{"compound": "C16H18S2", "space_group": "P-1", "method": "r²SCAN+rVV10", "hole mass (at 27° from [110]) [m_e]": 3.0, "hole mass (at 11° from [1−10]) [m_e]": 5.7, "hole mass (at 6° from the normal to the ab plane) [m_e]": 17}
{"compound": "C18H12N6NiS4", "space_group": "P-1", "method": "r²SCAN+rVV10", "electrons per atom (filled shells, H 1s)": 0.6, "band centre from the valence band top (filled shells, H 1s) [eV]": -7.62, "electrons per atom (filled shells, S 3p)": 4.3, "band centre from the valence band top (filled shells, S 3p) [eV]": -3.57}